amorphous HfO2 with 6.7 OH per nm², Hf atom (in C12H33HfN4; bonded to 4 N, and to 2 O of the surface) of reacted Hf(NEtMe)4 (turned into C12H33HfN4 (with H from the slab, on O)), coverage 0.42 per nm² | r²SCAN ΔSCF on r²SCAN+rVV10 geometries (remark: its lab check passed, but had no case like this; one small patch, and a learned potential made the glass; other products may be lower; less sure for a transition metal in a compound) | Hf 4f7/2 binding energy shift relative to the substrate peak -0.82 eV | Hf 4f7/2 core-level shift excluding final-state screening, relative to the same line of the substrate -0.87 eV | final-state contribution to the Hf 4f7/2 core-level shift relative to the substrate peak 0.05 eV